Simulation summary

1. UAu2Al in Pnma, (010) surface, ending in half a plane of UAl over Au: r2SCAN magnetization integrated within the sphere around each topmost U atom 2.78 Bohr magnetons
2. 4H-SiC, migration of the Co interstitial, neutral charge state, unpaired electrons: 1: r2SCAN (remark: this method missed its lab check) migration energy within the (0 0 1) plane 1.86 eV
3. rhombohedral Ba7CaIr2O12 (01-12) in R32, terminated by 2 Ba (out of Ba3Ca) over O, from the bulk band edges: HSE06 (remark: The ionisation energy lies outside the usual range, so it may be wrong) conduction band minimum below the vacuum level 0.57 eV
4. UO2Cl in Cmcm: r2SCAN+rVV10 E_form -3.10 eV atom⁻¹ [experiment: UO2Cl (phase not stated): formation enthalpy -1169.4 kJ/mol (298 K)]
5. CaSeO4 in I41/a, Er on Ca's site, in equilibrium with the phases into which the crystal would decompose: r2SCAN with HSE06 band edges (remark: further charges may be stable) E_f(q = +1, EF = E_VBM) -2.38 eV
6. orthorhombic Sr8Cu3In4N5 (0 0 1) in Immm, terminated by In over 2 In (out of CuIn2N) and In: r2SCAN work function 4.10 eV
7. monoclinic Y6Bi2SbTe3 (0 0 1) in C2/m, terminated by Y over Te: r2SCAN+rVV10 work function 3.30 eV
8. Sc3Co2Si4 in C2/m, (100) surface, ending in half a plane of Sc over Si: r2SCAN work function 3.48 eV
9. monoclinic Ti2NbC2 (1 0 -1) in C2/c, terminated by Ti2NbC2 over Ti2NbC2: r2SCAN mean of the two principal surface stresses (tension positive) 2.8 N/m
10. rhombohedral Ba3(AsO4)2 in R-3m, O-site Cl (ClO), Wyckoff site 6c, atomic coordinates 0, 0, 0.33: DD-RSH-CAM (+/-) level relative to the valence band maximum 5.11 eV, (+/-) level's depth below the conduction band minimum 3.20 eV
11. monoclinic Pb4O(BO3)(PO4) in P21/c, O-site N (NO), on the 4e position, fractional coordinates 0.21, 0.72, 0.16: HSE06 (3+/+) level relative to the valence band maximum 0.97 eV, (3+/+) level's depth below the conduction band minimum 2.94 eV, (+/0) level relative to the valence band maximum 1.10 eV, (+/0) level's depth below the conduction band minimum 2.82 eV, (0/-) level relative to the valence band maximum 1.19 eV, (0/-) level's depth below the conduction band minimum 2.72 eV
12. tetragonal Pr5B2C5 (0 0 1) in P4/ncc, terminated by Pr4C over 4 C: r2SCAN outward relaxation of surface Pr atoms relative to the slab center 0.21 Å, outward relaxation of surface C atoms relative to the slab center 0.01 Å
13. triclinic CuTiPSe5 in P-1, Cu vacancy defect (VCu), Wyckoff position 2i (0.04, 0.35, 0.37), at the chemical potential limit that most favours the defect: r2SCAN+rVV10 with HSE06 band edges (remark: further charges may be stable) E_f(q = 0, EF = E_VBM) 0.56 eV, E_f(q = -1, EF = E_VBM) 0.87 eV
14. BaSnO2 in P21/c, (100) surface, ending in Sn over O: r2SCAN height of occupied surface states above the valence-band maximum (VBM) 0.38 eV, bulk CBM minus lowest unoccupied surface-state energy 0.13 eV, mean of the two principal surface stresses (tension positive) -1.4 N/m
15. chalcopyrite Ga0.5Al0.5N, N interstitial (N_i): r2SCAN with HSE06 band edges (remark: further charges may be stable) emission bandwidth at 300 K for hole capture by a center of charge 0 0.74 eV
16. diamond-cubic Ge in Fd-3m, In at a substitutional site next to N at a substitutional site (InGe–NGe): r2SCAN lowest calculated energy vs. the NN pair (charge 0, separation 4.01 Å) 0.96 eV, lowest calculated energy vs. the NN pair (charge 0, separation 4.71 Å) 1.20 eV, lowest calculated energy vs. the NN pair (charge 0, separation 5.68 Å) 1.15 eV
17. monoclinic LuNbO4 in P2/c, Lu-site Mg (MgLu): DD-RSH-CAM (remark: further charges may be stable) (3+/-) level relative to the valence band maximum 1.47 eV, (3+/-) level's depth below the conduction band minimum 4.55 eV
18. α-TiNI in Pmmn, N interstitial (N_i), at the chemical potentials of the host's decomposition phases: r2SCAN+rVV10 with HSE06 band edges (remark: further charges may be stable) E_f(q = +1, EF = E_VBM) 2.34 eV, E_f(q = 0, EF = E_VBM) 2.54 eV, E_f(q = -1, EF = E_VBM) 2.73 eV
19. monoclinic AgAuO2 in C2/m: r2SCAN+rVV10 distance between the nearest gold and oxygen atoms 2.02 Å, distance between the nearest silver and oxygen atoms 2.18 Å
20. SrZnV2O7 in P21/c, (10-2) surface, ending in O over O and O: r2SCAN outward relaxation of surface O atoms relative to the slab center -0.06 Å
21. CuCd2(PO4)2 in P-1, (011) surface, ending in Cd over O, from the bulk band edges: r2SCAN IP 6.38 eV
22. orthorhombic WGe2 in Pnma, dilute solid solution of zirconium: r2SCAN (remark: it replaces W; with a chemical potential of 0.0 eV for the replaced atom) enthalpy of solution from the pure element -0.95 eV
23. cubic ScRh3C (1 1 1) in Pm-3m, terminated by half a layer of C over ScRh3: r2SCAN mean of the two principal surface stresses (tension positive) 1.8 N/m
24. LaZn2Al in Cmcm, (110) surface, ending in 2 Zn over Al: r2SCAN mean of the two principal surface stresses (tension positive) 0.9 N/m
25. cubic ordered Ga0.75Al0.25P in P-43m, Ga vacancy defect (VGa): r2SCAN with HSE06 band edges unpaired electron number in the q = +3 state 0.00, unpaired electron number in the q = +1 state 0.00, unpaired electron number in the q = -1 state 2, unpaired electron number in the q = -2 state 1, unpaired electron number in the q = -3 state 0.00
26. Sc3IrZn2 in Cmmm, (010) surface, ending in Zn over Sc: r2SCAN work function 3.95 eV
27. rhombohedral Ba3Al(BO3)3 in R-3, Ba-site Nd (NdBa): r2SCAN with HSE06 band edges number of unpaired non-4f electrons (q = +1) 0.00, number of unpaired non-4f electrons (q = 0) 1, number of unpaired non-4f electrons (q = -1) 0.00
28. ZnScInSe3 in Cmcm, (041) surface, ending in half a plane of ScSe4 over In, from the bulk band edges: r2SCAN+rVV10 IP 4.87 eV
29. cubic Laves phase EuRh2 (1 1 1), terminated by Rh over Eu and, on the other side, terminated by Eu over 3 Rh: r2SCAN mean surface excess energy per unit area 1.53 J/m2, average isotropic surface stress (positive = tensile) 2.5 N/m
30. ScSbSe3 in R3m, Mg on Sc's site: HSE06 (0/-) level relative to the valence band maximum 0.01 eV, (0/-) level's depth below the conduction band minimum 1.23 eV
31. BaAgBi0.733P0.267 in P63/mmc, configurationally random alloy: HSE06 separation between the VBM and the conduction-band M valley 0.47 eV
32. L12 MnZn3 in Pm-3m, (100) surface, ending in 2 Zn over MnZn: r2SCAN work function 4.30 eV